First-principles data

crystal  space group  functional  result
barium metatantalate  Pbam, No. 55  r²SCAN  hole self-trapping energy 0.47 eV; depth of the self-trapped hole's level 1.67 eV
SiS2F12  R-3  r2SCAN+rVV10  hole self-trapping energy 1.92 eV; depth of the self-trapped hole's level 5.09 eV; hole hopping barrier 1.29 eV
CuAl(PO$_4$)F  P$\bar{1}$, No. 2  r²SCAN  hole self-trapping energy 0.55 eV; depth of the self-trapped hole's level 1.26 eV
LiCuP$_2$O$_6$  C2/c, No. 15  r²SCAN  hole self-trapping energy 1.22 eV; depth of the self-trapped hole's level 2.21 eV
AgTiO$_2$F  Ima2, No. 46  r²SCAN  hole self-trapping energy 0.60 eV; depth of the self-trapped hole's level 1.55 eV
Na$_6$(BO$_4$)(BO$_3$)  P$\bar{1}$, No. 2  r²SCAN  hole self-trapping energy 1.25 eV; depth of the self-trapped hole's level 3.04 eV
α-LiSiON  -  r²SCAN  hole self-trapping energy 0.60 eV; depth of the self-trapped hole's level 1.66 eV
Rb$_{10}$K$_9$In(N$_3$)$_{20}$  P1, No. 1  r2SCAN+rVV10  hole self-trapping energy 1.25 eV; depth of the self-trapped hole's level 2.60 eV